Mn2HgSeTe2 (space group P3m1) | SevenNet-0 (machine-learned potential) (remark: not the ground state) | C44 7.57 GPa | Poisson's ratio ν$_H$ in the Hill approximation 0.395 | polycrystalline longitudinal elastic wave velocity v$_l$ 3.163 km/s | v$_t$ (polycrystal) 1.320 km/s | Debye temperature derived from elastic moduli 141.3 K
trigonal sodium niobium oxide (NaNbO$_2$) (space group P3m1, no. 156) | MACE-MPA-0 (machine-learned potential) (remark: doubtful: it relaxed to a cell whose proportions differ from the given one's by over 8%) | C44 25.26 GPa